Computed values

Q: What does PW6B95-D3(BJ)//ωB97X-D3(BJ) give for the homogeneous gas reaction in which InF3 and In(CH3)3 swap ligands to yield In(CH3)F2 and In(CH3)2F (remark: not checked against measurements)?
A: The reaction enthalpy at 298 K is -91.3 kJ/mol.

Q: What does PBEsol at r²SCAN's lattice give for the Si–Ga complex (Si_Zr–Ga_Zr) in monoclinic O2Zr (charge -1, C1 symmetry, local vibrational mode: the highest of 3) (remark: its lab check passed, but had no case like this)?
A: The harmonic wavenumber is 860 cm-1.

Task: estimate the HISS result for the vacancy–Si complex (V_O–Si_Hf) in monoclinic HfO2 (on the O site with 3 Hf neighbours at a mean 2.08 Å, net spin 0 μB at charge +2 and 1 μB at charge +1) (remark: one charge is never the lowest (negative U); the host also self-traps holes; such values missed their lab check).
Answer: emission width at 0 K (hole capture at charge +1) 0.52 eV

Task: estimate the transition-state theory on r²SCAN+rVV10 result for one Pt adatom at the A step of Au(111), the step with a square microfacet (remark: this method missed its lab check on barriers).
Answer: rate per path of hopping along the step's foot (25 °C) 0.24 s⁻¹, rate per path of hopping along the step's foot (100 °C) 100 s⁻¹, rate per path of hopping along the step's foot (250 °C) 100000 s⁻¹ and rate per path of hopping along the step's foot (400 °C) 4.7e+06 s⁻¹

Task: estimate the HSE result for polar o-ZrO2 with 18.8% of the cations replaced by Ho and 4.69% of the O sites left vacant as compensation (stress-free, one quasi-random Zr26Ho6O61 cell, single domain, axis 1 the long one and 3 along the polarization as counted from fluorite) (remark: not checked against measurements; the polar phase is strongly distorted; a more distorted form of the stress-free polar phase is lower).
Answer: elastic constant C44 66 GPa, elastic constant C55 53 GPa and elastic constant C66 74 GPa

Q: What does DLPNO-CCSD(T)/CBS//B3LYP-D4 plus ωB97M-V/SMD solvation give for the reaction H2O2 + SiF(OH)2(NHSiH3) → SiH3(NH2) + SiF(OH)2(OOH) in aqueous solution (undissociated molecules at 1 mol/L in pure water, no explicit solvent) (remark: checked against only a few measurements)?
A: The Gibbs energy of reaction at 25 °C is -5.8 kJ/mol.

Q: What does HSE06 on r²SCAN geometries give for an O atom (bonded to 1 In and 2 Ga; to 2 In and 2 Ga without the defect; 2.74 Å from the defect) at interstitial H (charge -1; as H on metal; nearest metals In at 1.8 Å, In at 2.0 Å, Ga at 2.4 Å, Ga at 3.3 Å and Ga at 3.6 Å) in amorphous indium-gallium oxide (2:1 In:Ga) (remark: such values missed their lab check; a learned potential made the glass; usually not the lowest form at this charge)?
A: The quadrupole coupling C_Q of ¹⁷O is 5.55 MHz.

Q: What does HSE06 on r²SCAN geometries give for an O atom (bonded to 3 In and 1 Ga; 2.85 Å from the defect) at interstitial H (charge +1; as a hydroxyl; nearest metals Ga at 2.4 Å, In at 2.6 Å, In at 2.6 Å, In at 2.7 Å and In at 2.9 Å) in amorphous In-Ga oxide (In:Ga = 1:1) (remark: such values missed their lab check; a learned potential made the glass)?
A: The quadrupole coupling C_Q of ¹⁷O is 2.92 MHz.

Q: What does HSE06 on r²SCAN geometries give for an O atom (bonded to 2 In and 1 Zn; 2.58 Å from the defect) at an O vacancy holding two H (charge 0; as two H on metals; the missing O was bonded to 3 In; nearest metals In at 2.0 Å, In at 2.1 Å, In at 2.2 Å, In at 3.3 Å and Zn at 3.3 Å) in amorphous indium-zinc oxide (5:1 In:Zn) (remark: such values missed their lab check; a learned potential made the glass)?
A: The quadrupole coupling C_Q of ¹⁷O is 4.90 MHz.

Q: What does ωB97M-V/SMD//B3LYP-D4 give for the aqueous reaction H2O2 + ZrF3(OSi(OH)3) → ZrF3(OOH) + Si(OH)4 (undissociated molecules at 1 mol/L in pure water, no explicit solvent) (remark: checked against only a few measurements)?
A: The Gibbs energy of reaction at 25 °C is 1.5 kJ/mol and the electronic energy of reaction is 10.5 kJ/mol.

Task: estimate the RPBE//rev-vdW-DF2 result for transfer of CH3 from the Al(Me-amd)(CH3) adsorbate onto the Cu(111) surface, leaving Al(Me-amd)* (Me-amd: N,N'-dimethylacetamidinate).
Answer: activation barrier from the adsorbed reactant 0.72 eV

Q: What does r²SCAN+rVV10 give for a gain peak (mostly the antisymmetric Si-O stretch of O bonded to two Si) in the infrared difference spectrum (after less before, reacting groups only, field normal to the surface, 20 cm-1 line width) of the step O-H* + SiH3(NiPr2) → O-SiH3* + HNiPr2 on α-cristobalite SiO2(101) surface with 4.9 single silanol groups per nm² (1.6 nm² cell) (remark: such values missed their lab check in r2SCAN+rVV10; the product may have lower forms)?
A: The harmonic wavenumber is 1154 cm-1.

Task: estimate the r²SCAN+rVV10 result for a regular Si-O bond near the interface of amorphous SiO2 on β-Ga2O3(-201) (1.7 Å into the amorphous SiO2 from interface 1, total charge 0, reaction: Si-O + a free H atom → Si• + H-O) (remark: one path at one site in one model; the bonds that change differ from those named; an end point may not be fully relaxed; a higher saddle may be missing; more than one step, with one saddle converged; the path dips below its start; the reactants have a lower arrangement; not checked against measurements).
Answer: forward barrier 0.68 eV

Task: estimate the optB88-vdW on rev-vdW-DF2 geometries result for an ordered monolayer of the aminosilane C16H34F3NSi (O-H* + R-SiMe2(NMe2) → O-SiMe2R* + HNMe2, R = 12,12,12-trifluorododecyl) on 4H-SiC (0001) bearing a single OH on each uppermost Si atom (2.04 molecules per nm², 1 per cell) (remark: this kind of calculation missed its lab check; on the hexagonally stacked one of this polytype's two terraces; such changes were mostly too negative; the uncoated slab has two close forms, which differ in work function; the reference surface relaxed to a lower form).
Answer: change in work function on coating (the step in the vacuum level, with no band bending) 0.66 eV

Q: What does r²SCAN + Landauer transport give for Ru substituting for Ni at the Σ7 (321)[-111] symmetric tilt grain boundary in CsCl-type NiAl (1.09 solute atoms per nm²) (remark: this method missed its lab check on pure metals' clean boundaries; may not be converged)?
A: The specific resistance added to the clean boundary's is 0.1 fΩ m², the specific resistance is 0.839 fΩ m², the mean electron reflection probability is 46.7 % and the Landauer conductance per area is 0.5562 ×10¹⁵ S/m².

Task: estimate the DD-r²SCAN result for Hf on La's site next to N on O's site in hexagonal La2O3 [P-3m1] (in its lowest form at each charge) (remark: not checked against measurements).
Answer: lowest principal value of the elastic dipole (positive if it expands the crystal) (charge 0) -5.1 eV, middle principal value of the elastic dipole (positive if it expands the crystal) (charge 0) -5.1 eV and highest principal value of the elastic dipole (positive if it expands the crystal) (charge 0) -0.6 eV

Q: What does RPBE give for a single Zr adatom on Ni(100) (remark: the adatom is metastable, as it's lower once it enters or rearranges the surface)?
A: The distance to the nearest Ni atom (at its lowest site) is 2.43 Å, the height above the clean surface's outermost atom (at its lowest site) is 1.66 Å, the Bader charge (at its lowest site) is 1.14 e and the magnitude of its Hirshfeld spin moment (at its lowest site) is 0.31 μB.

Task: estimate the harmonic transition-state theory on optB88-vdW//rev-vdW-DF2 result for the surface reaction SiH4* → SiH3* + H* on silicon-terminated tetragonal WSi2(112) precovered with 4.8 CH3/nm² (1.24 nm² cell) (remark: the same calculation in rev-vdW-DF2 missed its lab check on clean surfaces' barriers; the saddle is mainly another motion than the bond's breaking).
Answer: log10 of the forward rate constant in s⁻¹ (200 °C) 2.0, log10 of the forward rate constant in s⁻¹ (300 °C) 3.4, log10 of the forward rate constant in s⁻¹ (400 °C) 4.5, log10 of the backward rate constant in s⁻¹ (300 °C, per site at unit coverages) 4.6 and log10 of the reaction probability per collision from the gas (300 °C, if the layer doesn't block it) -8.6

Q: What does HSE06 on r²SCAN geometries give for an O atom (bonded to 1 Ga and 3 Zn; 3.32 Å from the defect) at an O vacancy (charge 0; the missing O was bonded to 1 Ga and 2 Zn; nearest metals Zn at 1.4 Å, Ga at 1.7 Å, Zn at 1.9 Å, Ga at 3.1 Å and Ga at 3.4 Å) in amorphous Ga-Zn oxide (Ga:Zn = 1:1) (remark: such values missed their lab check; a learned potential made the glass; the sign means little, as η is near 1)?
A: The quadrupole coupling C_Q of ¹⁷O is 2.35 MHz.

Q: What does RPBE//rev-vdW-DF2 give for the reaction Hf(CH3O)(MeCp)2(NH3)* → Hf(CH3O)(MeCp)2* + NH3* on Hf/N-terminated HfN(100)?
A: The activation barrier from the adsorbed reactant is 0.60 eV.

Task: estimate the RPBE on r²SCAN geometries result for Pd migration by the vacancy mechanism in NbN [P-6m2] (on N's site, paired with a vacancy of N) (remark: the same calculation in r2SCAN missed its lab check; an upper bound).
Answer: activation energy of diffusion at a fixed vacancy concentration 2.27 eV

Task: estimate the PW6B95-D3(BJ)//ωB97X-D3(BJ) result for the gas-phase reaction Ta(CH3)3(OH)Cl + H2O → Ta(CH3)3(OH)2 + HCl (remark: the same calculation in ωB97M-V missed its lab check on activation energies).
Answer: activation enthalpy at 298 K (from separated reactants, singlet path) 31.3 kJ/mol

Q: What does rev-vdW-DF2 give for atomic Cl adsorbed on Ni-terminated δ-Ni2Si(100) (axes b < a < c) precovered with 3.8 SiCl per nm² (1.05 nm² cell)?
A: The net Bader charge on the adsorbate is -0.47 e, the work function change on adsorption is 0.08 eV and the highest harmonic wavenumber of the adsorbate is 215 cm-1.

Task: estimate the r²SCAN result for InSb [F-43m] (in shear on (111) along [-1-12], other stresses relaxed).
Answer: strain normal to the plane (at 1.4% shear strain) 0.0 %, strain normal to the plane (at 3.5% shear strain) 0.0 %, strain normal to the plane (at 7% shear strain) 0.1 %, strain normal to the plane (at 10.5% shear strain) 0.3 %, strain normal to the plane (at 14% shear strain) 0.5 % and strain normal to the plane (at 17.5% shear strain) 0.9 %